Crystal, System, Method, Remark, "Mean ICOHP of the intact O–Hf back bonds before modification, for surface O bonded to 1 H of the added atoms [eV]", "⟨ICOHP⟩ of intact O–Hf backbonds, after modification, surface O with 1 added H [eV]"
"HCl/hydroxylated m-HfO₂(001), θ(HCl) = 0.9 nm⁻², bridging OH before adsorption 7.6 nm⁻²", 1.05 nm² cell, r2SCAN+rVV10, from a provisional projection, -6.67, -4.34